DFT results

We ran rev-vdW-DF2 on CH3C(CH2)NCH(ads) → CH3C(CH)NCH(ads) + H(ads) on Si-terminated CoSi2(111) and found that its carbon-hydrogen distance in the activated complex (bond being broken) is 1.68 Å, its magnitude of the imaginary vibrational wavenumber at the saddle point, slab kept rigid is 604 cm-1, its net Bader charge of the adsorbate at the transition state is -2.01 e and its zero-point energy correction to the forward activation energy is -0.15 eV.

When *CHCHCHCHC + *O → *CCHCHCHC + *OH on Ru(0001) is calculated with rev-vdW-DF2, the carbon-hydrogen distance in the activated complex (bond being broken) is 1.47 Å, the forming H-O bond distance at the TS is 1.29 Å, the magnitude of the imaginary vibrational wavenumber at the saddle point, slab kept rigid is 1582 cm-1, the net Bader charge of the adsorbate at the transition state is -1.57 e and the zero-point energy correction to the forward activation energy is -0.13 eV.